| Crystal | Symmetry | Case | Functional | Remark | Isotropic ⁴³Ca hyperfine coupling a [MHz] | Axial ⁴³Ca hyperfine coupling b (A∥ = a + 2b) [MHz] |
|---|---|---|---|---|---|---|
| beta-Ga2O3 | C2/m | Ca on Ga's site, charge 0, spin 1/2, on the Ga site with 6 O at a mean 2.00 Å, about C1 symmetry, nucleus: Ca with 6 O at 2.14 to 2.32 Å, part of the defect, 2.32 Å from the atom with the most spin | hybrid DFT (HSE06) | the isotropic part lacks core polarization | 2.24 | -0.45 |